Simulation summary

- H interstitial near the amorphous HfO$_2$/monolayer WSe$_2$ interface, 5.6 Å into the amorphous HfO2 from interface 2, bonded to 1 O at charge +1, bonded to 3 Hf at charge -1: HISS (remark: one site in one model; the same calculation in HSE06 missed its lab check) transition level above valence band of monolayer WSe2 (+1/-1) 1.76 eV
- Se vacancy with added 2 F near the interface of amorphous Al2O3 on monolayer WSe2, 1.6 Å into the monolayer WSe2 from interface 1: r²SCAN+rVV10 (remark: one site in one model; a metastable level in HSE06; the passivant doesn't stay bonded at the defect; the same calculation in HSE06 missed its lab check) transition level above valence band of monolayer WSe2 (-2/-3) 1.39 eV